Simulation summary

ZrSnS4 [P-4m2, no. 115]; LDA; calculated energy band gap: 0.8 eV
Mn3Co4Ge [Cmcm, no. 63]; BEEF-vdW; net magnetic moment μ: 1.6 μB per atom
Ba2PtCu [R3m, no. 160]; SCAN (remark: doubtful: it includes the strain energy of another functional's geometry); formation energy from the elements: -0.5 eV/atom
Zr3VTa6Si8 [P1, no. 1]; r²SCAN; net magnetic moment μ: 0.1 μB per atom